DFT results

crystal, space group, system, theory, remark, result
Ca₃CTe, "Pm-3m, no. 221", -1.5% [001] uniaxial strain, PBEsol, -, lowest zone-centre optic mode frequency (negative when imaginary) 78.09 cm-1
Zn₃TeO₆, "R3, no. 146", -, MACE-MPA-0 (machine-learned potential), without LO-TO splitting, highest Γ-point phonon frequency 647 cm-1
BaCaF4, P4/mmm, -, LDA, doubtful, hole effective mass (harmonic mean over directions) 2.342 m_e
KAlNCl, "R3m, no. 160", -, PBE+D3(BJ), -, theoretical bandgap energy 0.0 eV
Ga₂NAs, "P3m1, no. 156", -, LDA, -, E_form -0.2 eV atom⁻¹
HfW, "R-3m, no. 166", -, MACE-MPA-0 (machine-learned potential), -, E_form 0.4 eV atom⁻¹
HfGeO₄, "R-3m, no. 166", -, CHGNet 0.3.0 (machine-learned potential), -, lowest zone-centre optic mode frequency (negative when imaginary) 20.22 cm-1
SiSn, Pmma, +0.75% biaxial strain in the (001) plane, PET-MAD-S 1.6 (machine-learned potential), -, energy relative to the unstrained structure 0.897 meV per atom; mean biaxial stress (tension positive) 0.703 GPa
ordered MgScAl₀.₅Ga₀.₅O₄, "Pm, no. 6", +0.8% [100] uniaxial strain, LDA, -, theoretical Eg (direct) 3.840 eV
TiNb, "Cmmm, no. 65", -, PBEsol, -, atomic volume 17 Å3/atom
HfSSe, "P3m1, no. 156", "under biaxial strain of +1% in the (0001) plane, other dimensions fixed", PBE+D3(BJ), -, energy relative to the unstrained structure 2.078 meV per atom; mean biaxial stress (tension positive) 1.522 GPa
cubic perovskite SnHfO₃, -, at p = 6 GPa, PBEsol, -, lowest zone-centre optic mode frequency (negative when imaginary) -180.2 cm-1; average high-frequency dielectric constant 7.573; long-wavelength index of refraction (isotropic average) 2.752; Δn (ne − no) 0.000